According to TPSSh, monoclinic Ga2Al2B2AsP5 [C2] has a calculated Eg of 1.29 eV.
According to HSE06, a (010) slab of monoclinic BiMnSe3 [P21/m] (t_film = 12.7 Å) has a calculated Eg of 0.00 eV.